DFT results

Calculations on monoclinic Cu2MoO5 (C2/m, monoclinic) with r²SCAN and HSE06 yield a wavenumber of the highest-lying longitudinal polar phonon of 1002 cm^-1.
Calculations on O1-CoO2 (P-3m1) with r²SCAN+U+rVV10 and HSE06 yield a wavenumber of the highest-lying longitudinal polar phonon of 732 cm^-1.
Calculations on trigonal Sr3TeSe2 (P-3m1, trigonal) with r²SCAN and r²SCAN+rVV10 yield a wavenumber of the highest-lying longitudinal polar phonon of 194 cm^-1.
With r²SCAN and HSE06, we obtain for Ag2Cr2GeS6 (C2/m) a wavenumber of the highest-lying longitudinal polar phonon of 413 cm^-1.
With r²SCAN+rVV10 and HSE06, we obtain for CsCeS2 (R-3m) a wavenumber of the highest-lying longitudinal polar phonon of 283 cm^-1.
Calculations on monoclinic POF (P2_1, monoclinic) with r²SCAN and r²SCAN+rVV10 yield a wavenumber of the highest-lying longitudinal polar phonon of 1000 cm^-1.
With r2SCAN, we obtain for monoclinic Li5NbO5 (C2/c, monoclinic) a wavenumber of the highest-lying longitudinal polar phonon of 845 cm^-1.
With r²SCAN+U and HSE06, we obtain for monoclinic UB4O8 (C2/c, monoclinic) a wavenumber of the highest-lying longitudinal polar phonon of 1279 cm^-1.
With r²SCAN and r²SCAN+rVV10, we obtain for monoclinic LaAgSnTe3 (P2_1/m, monoclinic) a wavenumber of the highest-lying longitudinal polar phonon of 151 cm^-1.
Calculations on monoclinic CuGeO3 (P2_1/c, monoclinic) with r²SCAN and HSE06 yield a wavenumber of the highest-lying longitudinal polar phonon of 816 cm^-1.
With r²SCAN and r²SCAN+rVV10, we obtain for In3AsTeSe2 (Cm) a wavenumber of the highest-lying longitudinal polar phonon of 247 cm^-1.
Calculations on La2TeO6 (P212121) with r2SCAN yield a wavenumber of the highest-lying longitudinal polar phonon of 726 cm^-1.
Calculations on orthorhombic NiScAlO4 (Imma, orthorhombic) with r²SCAN+U and HSE06 yield a wavenumber of the highest-lying longitudinal polar phonon of 809 cm^-1.
With r²SCAN and r²SCAN+rVV10, we obtain for Sn4GeTe4Se (R3m) a wavenumber of the highest-lying longitudinal polar phonon of 157 cm^-1.
With r²SCAN and HSE06, we obtain for AgMgP2O7 (C2) a wavenumber of the highest-lying longitudinal polar phonon of 1246 cm^-1.
With r²SCAN and PBEsol+U, we obtain for orthorhombic BaVS3 (Cmc2_1, orthorhombic) a wavenumber of the highest-lying longitudinal polar phonon of 488 cm^-1.